Compound & Case & Theory & Remark & Result \\
\hline
Ru(EtCp)2 adsorbed on bare β-Ga2O3(010) & associative (non-dissociative) adsorption at 0.73 nm⁻² & r²SCAN+rVV10 & the surface is metastable, as it has a lower form & adsorption-induced deformation energy of the surface 0.38 eV; ΔE_def of the adsorbate 0.26 eV; interaction energy of the deformed adsorbate and surface -2.30 eV; non-local van der Waals contribution to the adsorption energy -0.74 eV \\
MeOH adsorbed on fluorinated bixbyite In2O3(111), with 10.1 F per nm² & associative (non-dissociative) adsorption at 0.56 nm⁻² & r²SCAN+rVV10 & one of several forms of this termination & adsorption-induced deformation energy of the surface 0.26 eV; ΔE_def of the adsorbate 0.04 eV; interaction energy of the deformed adsorbate and surface -1.69 eV; non-local van der Waals contribution to the adsorption energy -0.21 eV; ΔE_ZPE on adsorption 0.09 eV; highest normal-mode wavenumber of the adsorbate in the harmonic approximation 3500 cm^-1 \\
hexafluorobutadiene adsorbed on fluorinated anatase TiO2(101), with 5.2 terminal F and 5.2 bridging F per nm² & associative (non-dissociative) adsorption at 0.86 nm⁻² & r²SCAN+rVV10 & the gap nearly closes, so it's sensitive to the cell and method & adsorption-induced deformation energy of the surface 0.01 eV; ΔE_def of the adsorbate 0.01 eV; interaction energy of the deformed adsorbate and surface -0.47 eV; non-local van der Waals contribution to the adsorption energy -0.31 eV \\
(benzene)(1,3-cyclohexadiene)ruthenium adsorbed on bare W(110) & associative (non-dissociative) adsorption at 0.88 nm⁻² & r²SCAN+rVV10 & partly dissociated, with a bond stretched by over 18% & adsorption-induced deformation energy of the surface 0.49 eV; ΔE_def of the adsorbate 8.85 eV; interaction energy of the deformed adsorbate and surface -15.19 eV \\
dicobalt hexacarbonyl tert-butylacetylene adsorbed on GaN(0001), with OH on three in four of the top Ga atoms and H2O on the rest & coverage 0.95 per nm², intact & r²SCAN+rVV10 & the slab has an unscreened polarization field; the surface is metastable, as it has a lower form & adsorption-induced deformation energy of the surface 0.05 eV; ΔE_def of the adsorbate 0.02 eV; interaction energy of the deformed adsorbate and surface -0.98 eV; non-local van der Waals contribution to the adsorption energy -0.69 eV \\
SiMe3Cl adsorbed on fluorinated MgO(111), with 13.1 bridging F per nm² & coverage 1.09 per nm², intact & r²SCAN+rVV10 & - & adsorption-induced deformation energy of the surface 0.00 eV; ΔE_def of the adsorbate 0.00 eV; interaction energy of the deformed adsorbate and surface -0.29 eV; non-local van der Waals contribution to the adsorption energy -0.24 eV \\